{"formula": "diamond cubic Si", "sg": "Fd-3m", "case": "Au on Si's site, charge +1", "xc": "r²SCAN", "remark": "rough, as its electronic state depends on the k-points; rough, as an atom is too loosely held to be harmonic; sensitive to a small gap between the defect's levels", "spring constant for stretching between gold and the closest silicon atom [eV/Å²]": 8.4, "Au–Si stretching force constant for the 2nd to 4th nearest Si atoms [eV/Å²]": 4.9}